DFT results

r2SCAN+rVV10 predicts that monoclinic CdHgTe$_{2}$ [Cm, #8] (300 K) has a cubic forces at classical thermal displacements percent of harmonic of 26, a four phonon percent of heat carrying phonons scattering of 40 and a tunnelling percent of conductivity of 15.
r2SCAN+U gives tetragonal MnNiTeO$_{6}$ [P4$_{2}$nm, #102] (300 K) a cubic forces at classical thermal displacements percent of harmonic of 13, a four phonon percent of heat carrying phonons scattering of 3 and a tunnelling percent of conductivity of 1.
r2SCAN+U+rVV10 predicts that orthorhombic Cr$_{2}$O$_{5}$ [Pmmn, #59] (600 K) has a cubic forces at classical thermal displacements percent of harmonic of 22, a four phonon percent of heat carrying phonons scattering of 27 and a tunnelling percent of conductivity of 14.
DFT-r2SCAN gives LiErO2 [P21/c] (at 600 K) a cubic forces at classical thermal displacements percent of harmonic of 24, a four phonon percent of heat carrying phonons scattering of 9 and a tunnelling percent of conductivity of 21.
DFT-r2SCAN gives monoclinic Cr$_{2}$CoSe$_{3}$S [Cm, #8] (600 K) a cubic forces at classical thermal displacements percent of harmonic of 24, a four phonon percent of heat carrying phonons scattering of 15 and a tunnelling percent of conductivity of 11.
DFT-r2SCAN predicts that YBi(PO4)2 [I-4m2] (at 300 K) has a cubic forces at classical thermal displacements percent of harmonic of 13, a four phonon percent of heat carrying phonons scattering of 7 and a tunnelling percent of conductivity of 4.
DFT-r2SCAN gives epsilon-TaN [P-62m, #189] (300 K) a cubic forces at classical thermal displacements percent of harmonic of 11, a four phonon percent of heat carrying phonons scattering of 14 and a tunnelling percent of conductivity of 0.00.
r2SCAN+U gives monoclinic MoCaSbO$_{6}$ [C2/c, #15] (300 K) a cubic forces at classical thermal displacements percent of harmonic of 15, a four phonon percent of heat carrying phonons scattering of 4 and a tunnelling percent of conductivity of 13.
DFT-r2SCAN gives monoclinic V$_{2}$SnSrO$_{8}$ [C2/c, #15] (300 K) a cubic forces at classical thermal displacements percent of harmonic of 15, a four phonon percent of heat carrying phonons scattering of 15 and a tunnelling percent of conductivity of 21.
DFT-r2SCAN gives monoclinic KBPO$_{4}$F [Cc, #9] (300 K) a cubic forces at classical thermal displacements percent of harmonic of 13, a four phonon percent of heat carrying phonons scattering of 16 and a tunnelling percent of conductivity of 10.
DFT-r2SCAN predicts that rhombohedral YSF [R-3m, #166] (300 K) has a cubic forces at classical thermal displacements percent of harmonic of 17, a four phonon percent of heat carrying phonons scattering of 7 and a tunnelling percent of conductivity of 4.
DFT-r2SCAN predicts that LaPO4 [P6222] (at 600 K) has a cubic forces at classical thermal displacements percent of harmonic of 19, a four phonon percent of heat carrying phonons scattering of 17 and a tunnelling percent of conductivity of 17.
DFT-r2SCAN gives tetragonal Be$_{2}$SeS [P-4m2, #115] (600 K) a cubic forces at classical thermal displacements percent of harmonic of 22, a four phonon percent of heat carrying phonons scattering of 11 and a tunnelling percent of conductivity of 0.00.
DFT-r2SCAN gives orthorhombic V$_{2}$Sr$_{3}$H$_{2}$O$_{5}$ [Immm, #71] (600 K) a cubic forces at classical thermal displacements percent of harmonic of 20, a four phonon percent of heat carrying phonons scattering of 12 and a tunnelling percent of conductivity of 11.
DFT-r2SCAN gives tetragonal SrBa$_{4}$F$_{10}$ [I4/m, #87] (300 K) a cubic forces at classical thermal displacements percent of harmonic of 23, a four phonon percent of heat carrying phonons scattering of 7 and a tunnelling percent of conductivity of 7.
r2SCAN+rVV10 gives tetragonal InAgGeSe$_{4}$ [I-4, #82] (300 K) a cubic forces at classical thermal displacements percent of harmonic of 19, a four phonon percent of heat carrying phonons scattering of 15 and a tunnelling percent of conductivity of 3.